Simulation summary

DFT (r2SCAN) predicts that Sc2O [I41/amd] has an imaginary part of the interband dielectric function averaged over 800–2500 nm of 21.7, a ⟨σ_abs⟩/V over the 700–1350 nm band for a small sphere in H₂O of 8.6 μm² per μm³ and a ⟨σ_abs⟩/V over the 400–700 nm band for a small sphere in H₂O of 23.4 μm² per μm³. DFT (r2SCAN) gives the scandium ruthenium carbide Sc3RuC4 [Immm] an imaginary part of the interband dielectric function averaged over 800–2500 nm of 14.1, a ⟨σ_abs⟩/V over the 700–1350 nm band for a small sphere in H₂O of 4.0 μm² per μm³ and a ⟨σ_abs⟩/V over the 400–700 nm band for a small sphere in H₂O of 13.2 μm² per μm³. r2SCAN+rVV10 predicts that In3S [R-3m] has an imaginary part of the interband dielectric function averaged over 800–2500 nm of 29.8, a ⟨σ_abs⟩/V over the 700–1350 nm band for a small sphere in H₂O of 4.4 μm² per μm³ and a ⟨σ_abs⟩/V over the 400–700 nm band for a small sphere in H₂O of 13.1 μm² per μm³. DFT (r2SCAN) gives the niobium vanadium indium carbide NbVInC [P-3m1] an imaginary part of the interband dielectric function averaged over 800–2500 nm of 30.4, a ⟨σ_abs⟩/V over the 700–1350 nm band for a small sphere in H₂O of 5.3 μm² per μm³ and a ⟨σ_abs⟩/V over the 400–700 nm band for a small sphere in H₂O of 11.4 μm² per μm³. DFT (r2SCAN) predicts that Sc6Co2In [Immm] has an imaginary part of the interband dielectric function averaged over 800–2500 nm of 33.3, a ⟨σ_abs⟩/V over the 700–1350 nm band for a small sphere in H₂O of 4.5 μm² per μm³ and a ⟨σ_abs⟩/V over the 400–700 nm band for a small sphere in H₂O of 16.2 μm² per μm³. DFT (r2SCAN) gives ZrRhCu [Cmcm] an imaginary part of the interband dielectric function averaged over 800–2500 nm of 38.8, a ⟨σ_abs⟩/V over the 700–1350 nm band for a small sphere in H₂O of 5.5 μm² per μm³ and a ⟨σ_abs⟩/V over the 400–700 nm band for a small sphere in H₂O of 13.4 μm² per μm³. DFT (r2SCAN) gives Ti5Al3N [P63/mcm] an imaginary part of the interband dielectric function averaged over 800–2500 nm of 36.6, a ⟨σ_abs⟩/V over the 700–1350 nm band for a small sphere in H₂O of 4.4 μm² per μm³ and a ⟨σ_abs⟩/V over the 400–700 nm band for a small sphere in H₂O of 18.0 μm² per μm³. r2SCAN+rVV10 predicts that ordered LaTe0.75S0.25 [Pm-3m] has an imaginary part of the interband dielectric function averaged over 800–2500 nm of 3.44, a ⟨σ_abs⟩/V over the 700–1350 nm band for a small sphere in H₂O of 23.2 μm² per μm³ and a ⟨σ_abs⟩/V over the 400–700 nm band for a small sphere in H₂O of 23.6 μm² per μm³. DFT (r2SCAN) gives the zirconium tantalum antimonide ZrTaSb [I4/mmm] an imaginary part of the interband dielectric function averaged over 800–2500 nm of 29.8, a ⟨σ_abs⟩/V over the 700–1350 nm band for a small sphere in H₂O of 5.1 μm² per μm³ and a ⟨σ_abs⟩/V over the 400–700 nm band for a small sphere in H₂O of 15.0 μm² per μm³. DFT (r2SCAN) predicts that the Pd-In compound Pd5In2 [Ibam] has an imaginary part of the interband dielectric function averaged over 800–2500 nm of 29.0, a ⟨σ_abs⟩/V over the 700–1350 nm band for a small sphere in H₂O of 5.2 μm² per μm³ and a ⟨σ_abs⟩/V over the 400–700 nm band for a small sphere in H₂O of 20.8 μm² per μm³. r2SCAN+rVV10 gives Ag3 Sb1 Te4 [C2/m] an imaginary part of the interband dielectric function averaged over 800–2500 nm of 32.5, a ⟨σ_abs⟩/V over the 700–1350 nm band for a small sphere in H₂O of 5.7 μm² per μm³ and a ⟨σ_abs⟩/V over the 400–700 nm band for a small sphere in H₂O of 14.9 μm² per μm³. r2SCAN+rVV10 gives Ti4GaC2 [P63/mmc] an imaginary part of the interband dielectric function averaged over 800–2500 nm of 34.0, a ⟨σ_abs⟩/V over the 700–1350 nm band for a small sphere in H₂O of 5.4 μm² per μm³ and a ⟨σ_abs⟩/V over the 400–700 nm band for a small sphere in H₂O of 14.9 μm² per μm³. DFT (r2SCAN) predicts that the La-Pt-In compound La3Pt4In7 [C2/m] has an imaginary part of the interband dielectric function averaged over 800–2500 nm of 49.0, a ⟨σ_abs⟩/V over the 700–1350 nm band for a small sphere in H₂O of 4.4 μm² per μm³ and a ⟨σ_abs⟩/V over the 400–700 nm band for a small sphere in H₂O of 19.8 μm² per μm³. r2SCAN+rVV10 predicts that the Sc-Ga compound Sc3Ga4 [Immm] has an imaginary part of the interband dielectric function averaged over 800–2500 nm of 30.8, a ⟨σ_abs⟩/V over the 700–1350 nm band for a small sphere in H₂O of 6.2 μm² per μm³ and a ⟨σ_abs⟩/V over the 400–700 nm band for a small sphere in H₂O of 16.0 μm² per μm³. DFT (r2SCAN) predicts that CrB-type ZrNi has an imaginary part of the interband dielectric function averaged over 800–2500 nm of 43.4, a ⟨σ_abs⟩/V over the 700–1350 nm band for a small sphere in H₂O of 4.9 μm² per μm³ and a ⟨σ_abs⟩/V over the 400–700 nm band for a small sphere in H₂O of 13.3 μm² per μm³. DFT (r2SCAN) gives the Zr-Fe-Co compound Zr4FeCo [I422] an imaginary part of the interband dielectric function averaged over 800–2500 nm of 51.6, a ⟨σ_abs⟩/V over the 700–1350 nm band for a small sphere in H₂O of 3.7 μm² per μm³ and a ⟨σ_abs⟩/V over the 400–700 nm band for a small sphere in H₂O of 13.7 μm² per μm³. DFT (r2SCAN) predicts that Ge1 Sc4 Se3 [I4/mmm] has an imaginary part of the interband dielectric function averaged over 800–2500 nm of 6.8, a ⟨σ_abs⟩/V over the 700–1350 nm band for a small sphere in H₂O of 14.1 μm² per μm³ and a ⟨σ_abs⟩/V over the 400–700 nm band for a small sphere in H₂O of 16.7 μm² per μm³. DFT (r2SCAN) gives the platinum thallium phosphide Pt5TlP [P4/mmm] an imaginary part of the interband dielectric function averaged over 800–2500 nm of 35.5, a ⟨σ_abs⟩/V over the 700–1350 nm band for a small sphere in H₂O of 3.5 μm² per μm³ and a ⟨σ_abs⟩/V over the 400–700 nm band for a small sphere in H₂O of 12.6 μm² per μm³. DFT (r2SCAN) predicts that the hafnium nickel boride HfNi2B2 [C2/c] has an imaginary part of the interband dielectric function averaged over 800–2500 nm of 40.4, a ⟨σ_abs⟩/V over the 700–1350 nm band for a small sphere in H₂O of 4.7 μm² per μm³ and a ⟨σ_abs⟩/V over the 400–700 nm band for a small sphere in H₂O of 17.9 μm² per μm³. DFT (r2SCAN) predicts that PtTi3N2 [P63/mmc] has an imaginary part of the interband dielectric function averaged over 800–2500 nm of 50.9, a ⟨σ_abs⟩/V over the 700–1350 nm band for a small sphere in H₂O of 4.4 μm² per μm³ and a ⟨σ_abs⟩/V over the 400–700 nm band for a small sphere in H₂O of 18.1 μm² per μm³. DFT (r2SCAN) gives the zirconium nitride Zr4N3 [C2/m] an imaginary part of the interband dielectric function averaged over 800–2500 nm of 34.4, a ⟨σ_abs⟩/V over the 700–1350 nm band for a small sphere in H₂O of 4.9 μm² per μm³ and a ⟨σ_abs⟩/V over the 400–700 nm band for a small sphere in H₂O of 16.3 μm² per μm³. DFT (r2SCAN) predicts that Li2Cu7Zn3 [Fmmm] has an imaginary part of the interband dielectric function averaged over 800–2500 nm of 25.3, a ⟨σ_abs⟩/V over the 700–1350 nm band for a small sphere in H₂O of 0.9 μm² per μm³ and a ⟨σ_abs⟩/V over the 400–700 nm band for a small sphere in H₂O of 31.6 μm² per μm³. DFT (r2SCAN) gives the scandium tantalum carbide ScTa5C5 [C2/m] an imaginary part of the interband dielectric function averaged over 800–2500 nm of 29.2, a ⟨σ_abs⟩/V over the 700–1350 nm band for a small sphere in H₂O of 5.92 μm² per μm³ and a ⟨σ_abs⟩/V over the 400–700 nm band for a small sphere in H₂O of 12.7 μm² per μm³. DFT (r2SCAN) predicts that the niobium copper germanide NbCuGe [P4/nmm] has an imaginary part of the interband dielectric function averaged over 800–2500 nm of 40.5, a ⟨σ_abs⟩/V over the 700–1350 nm band for a small sphere in H₂O of 4.55 μm² per μm³ and a ⟨σ_abs⟩/V over the 400–700 nm band for a small sphere in H₂O of 12.3 μm² per μm³.